Calculated properties

α-cristobalite SiO2(101) with 2.4 OSiMe3 and 2.4 OH per nm², band of the Si-O stretch of OH bonded to Si (one mode per cell) at the reacting site after the step O-H* + HfCl4 → O-HfCl3* + HCl, 1.6 nm² cell by r²SCAN+rVV10 (remark: not checked against measurements; one of several forms of this termination; the product may have lower forms) -> out-of-plane IR intensity per cell 10 km/mol